MnNi4Al6 in Immm / DFT (PBEsol) / largest atomic magnetic moment: 1.63 μB / magnetization: 0.00 T / unsigned degree of spin polarisation at EF: 0.00 % / energetic preference for ferromagnetism over the lowest-lying alternative ordering: -23 meV per magnetic atom
MnAgSbO4F2 in P2_1/c / r²SCAN+U+rVV10 / average volume per atom: 12 Å³/atom
AlWO4 in C2/m, (20-1) surface / DFT (r2SCAN) / γ_surf: 1.0 J/m²
Al4GeC2 in P-3m1 / DFT (r2SCAN) / D_calc: 3.54 g/cm3 / energy above the lowest-energy combination of other phases: 94 meV/atom / crystal binding energy relative to isolated atoms: 4.83 eV/atom / DOS(EF): 0.14 per eV per atom
OsYTl2O7 in Cmmm / DFT (r2SCAN) / D_calc: 9.19 g/cm3 / energy above the lowest-energy combination of other phases: 21 meV/atom / crystal binding energy relative to isolated atoms: 4.93 eV/atom
AsSe2 in P21 / r²SCAN+rVV10 / average volume per atom: 26 Å³/atom
HgNa4S3 in Amm2 / HSEsol / computed smallest valence-to-conduction band separation at the same k-point: 3.35 eV / D_calc: 3.05 g/cm3 / energy above the lowest-energy combination of other phases: 61 meV/atom
TaTi2C in C2/m / DFT (r2SCAN) / D_calc: 8.22 g/cm3 / energy above the lowest-energy combination of other phases: 48 meV/atom / crystal binding energy relative to isolated atoms: 6.75 eV/atom / DOS(EF): 0.83 per eV per atom